Simulation summary

Task: estimate the DFT-r2SCAN result for Sn2PbIn2 (Cmcm).
Answer: ΔHf 0.1 eV atom⁻¹

Task: estimate the HSE06+D3 result for zinc blende TcN.
Answer: ΔHf 0.1 eV atom⁻¹

Task: estimate the r²SCAN+rVV10 result for Sr2HfSe4 (Pbam).
Answer: ΔHf -2.0 eV atom⁻¹

Q: What does DFT-r2SCAN give for RuRe5B12 (P-62m)?
A: The ΔHf is -0.4 eV atom⁻¹.

Q: What does DFT-r2SCAN give for Cu2In9N8 (I-4m2)?
A: The ΔHf is 0.0 eV atom⁻¹.

Q: What does DFT-r2SCAN give for CuTi2B3 (Cmcm)?
A: The ΔHf is -0.9 eV atom⁻¹.

Q: What does HSE06+D3 give for PtCs2 (P63/mmc)?
A: The ΔHf is 0.2 eV atom⁻¹.

Q: What does r²SCAN+U give for VO2F (Cmc21)?
A: The ΔHf is -2.4 eV atom⁻¹.

Task: estimate the DFT-r2SCAN result for Cu2AgPSe4 (I-4).
Answer: ΔHf -0.2 eV atom⁻¹

Task: estimate the r²SCAN+rVV10 result for SbAsSe2S (P21/c).
Answer: ΔHf -0.2 eV atom⁻¹

Q: What does DFT-r2SCAN give for DyCaTe2 (P4/mmm)?
A: The ΔHf is -1.7 eV atom⁻¹.

Task: estimate the DFT-PBEsol result for Ta5C4SCl (P3m1).
Answer: ΔHf -0.8 eV atom⁻¹

Q: What does r²SCAN+rVV10 give for V2PdS6 (C2/m)?
A: The ΔHf is -0.8 eV atom⁻¹.

Task: estimate the r²SCAN+rVV10 result for PbSr3Te4 (R-3m).
Answer: ΔHf -1.6 eV atom⁻¹

Task: estimate the DFT-r2SCAN result for AlC2P (P-4m2).
Answer: ΔHf 0.0 eV atom⁻¹

Q: What does r²SCAN+U give for V4MnZnK4O14 (P-4)?
A: The ΔHf is -2.4 eV atom⁻¹.